* Ti<sub>2</sub>SnSe<sub>6</sub> (P-31m, no. 162), strained +1.2% in shear between [11-20] and [1-100]: rev-vdW-DF2 mean density of states in a window of roughly ±0.2 eV centred on E<sub>F</sub> 0.401 states/eV per atom, E<sub>strained</sub> − E<sub>unstrained</sub> 0.251 meV atom⁻¹, tangential stress 0.300 GPa
* Rh<sub>3</sub>Ni<sub>5</sub> (I-4m2, no. 119): TM net magnetic moment μ 0.59 μ_B/atom
* Lu<sub>2</sub>BiO<sub>2</sub> (I4/mmm, no. 139): DFT (PBEsol) bulk modulus 79 GPa
* Ta<sub>5</sub>W<sub>2</sub> (C2/m, no. 12), (001) biaxial strain, ε = -0.5%: PET-OMat-S (machine-learned potential) E<sub>strained</sub> − E<sub>unstrained</sub> 0.716 meV atom⁻¹, mean in-plane stress σ<sub>∥</sub> (positive = tensile) -1.310 GPa
* Ni<sub>4</sub>SnSb (P4mm, no. 99): DFT (r2SCAN) wavenumber of the lowest-lying optical phonon at the Brillouin zone centre (negative if imaginary) 96.78 cm-1
* Cu<sub>3</sub>FeS<sub>4</sub> (I-42m, no. 121): optB88-vdW+SOC theoretical band gap 0.00 eV
* InSeBr (P6<sub>3</sub>mc, no. 186): rev-vdW-DF2 (remark: without LO-TO splitting) top zone-centre optical mode 209 cm-1
* Ba3Au4In2 (C2/m), -2.4% uniaxial strain along [010]: DFT (r2SCAN) d<sub>max</sub> from Ba to its first coordination shell 4.120 Å, strain averaged over the two transverse directions 1.170 %
* V<sub>3</sub>Ti<sub>2</sub>Se<sub>7</sub>Te<sub>3</sub> (P3m1, no. 156): rev-vdW-DF2 net magnetic moment μ 0.17 μ_B/atom
* post-aragonite CaCO<sub>3</sub>, at 4 GPa: rSCAN (remark: doubtful) hole effective mass (harmonic mean over directions) 1.374 mₑ
* LaLuCl<sub>2</sub>Br<sub>4</sub> (C2, no. 5): HSE06+D3 theoretical minimum vertical band gap 5.449 eV
* InSbF6 (C2/m), -1.5% uniaxial strain along [100]: hybrid DFT (HSE06) V/N 18.8 Å³/atom
* IrCoRhAl4 (Amm2): r2SCAN+rVV10 mean density of states in a window of roughly ±0.2 eV centred on E<sub>F</sub> 0.379 states/eV per atom
* Ti<sub>3</sub>Ag<sub>3</sub>Au (Amm2, no. 38): MACE-MPA-0 (machine-learned potential) θ<sub>D</sub> from the mean sound velocity 261.1 K
* MgZnO2 (C2/m): hybrid DFT (HSE06) theoretical band gap 3.93 eV [observed: Mg0.5Zn0.5O (alloy): band gap = 4.5 eV (film)]
* ReZr<sub>2</sub>S<sub>2</sub>Se<sub>4</sub> (P3m1, no. 156): TASK mean density of states in a window of roughly ±0.2 eV centred on E<sub>F</sub> 0.286 states/eV per atom
* C6Al2Cl10N2S4 (P-1): DFT-LDA electron effective mass m* 1.47 mₑ
* Al<sub>2</sub>GaP<sub>2</sub>As (I4mm, no. 107), (110) biaxial strain, ε = +1.5%: MS-PBEl (remark: doubtful: the cell may not be fully relaxed) mean density of states in a window of roughly ±0.2 eV centred on E<sub>F</sub> 0.399 states/eV per atom, E<sub>strained</sub> − E<sub>unstrained</sub> 5.958 meV atom⁻¹
* α-PbO2-type SnO<sub>2</sub>, -2.4% strain applied along the [001] axis: hybrid DFT (HSE06) d<sub>max</sub> from Sn to its first coordination shell 2.115 Å, strain averaged over the two transverse directions 0.790 %
* GeSc<sub>2</sub>S<sub>4</sub> (C2/m, no. 12), in the GeIn<sub>2</sub>S<sub>4</sub> lattice: DFT (r2SCAN) average nearest-neighbor distance 2.585 Å, Sc-site bond length averaged over the 6 nearest neighbours 2.626 Å
* Pd<sub>3</sub>Se<sub>4</sub> (C2/m, no. 12): WC mean density of states in a window of roughly ±0.2 eV centred on E<sub>F</sub> 0.465 states/eV per atom
* YCoC (P42/mmc): DFT (PBEsol) net magnetic moment μ 0.10 μ_B/atom
* PbCdSn<sub>2</sub>S<sub>4</sub> (P2/m, no. 10): DFT (r2SCAN) shear modulus (VRH average) 28.67 GPa, aggregate Young's modulus Y (VRH) 74.59 GPa, Poisson's ratio ν<sub>H</sub> in the Hill approximation 0.301, longitudinal wave velocity of the polycrystalline aggregate 4.125 km s⁻¹, polycrystalline transverse sound velocity 2.201 km s⁻¹, θ<sub>D</sub> from the mean sound velocity 253.6 K
* Sr<sub>3</sub>Au<sub>2</sub>Fe<sub>2</sub>O<sub>5</sub>Se<sub>2</sub> (I4/mmm, no. 139): DFT (PBEsol) V/N 15.3 Å³/atom